Calculated properties

AuLa2As [Cmcm]
functional: r2SCAN+rVV10
elastic tensor component C44: 31.7 GPa
elastic tensor component C55: 55.2 GPa
elastic tensor component C66: 11.8 GPa

TaSiAs [P4/nmm]
functional: r2SCAN meta-GGA
real dielectric function ε_1(633 nm): 17
absorptive part ε_2 of the complex permittivity for 633 nm light: 17

SnSr [Pnma]
functional: r2SCAN meta-GGA
interband ε_2 at 0.5 eV: 5.2
interband ε_2 at 0.75 eV: 7.0
interband ε_2 at 1 eV: 8.5
interband ε_2 at 1.25 eV: 6.9
interband ε_2 at 1.5 eV: 6.2
interband ε_2 at 2 eV: 22

C26H32Cl2N4NiO2 [P-1]
functional: r2SCAN+rVV10
shear elastic modulus: 6.8 GPa
tensile modulus: 17.8 GPa
Poisson's coefficient ν: 0.31
calculated density: 1.58 g/cm3
bulk modulus B: 14.4 GPa
universal elastic anisotropy index: 1.4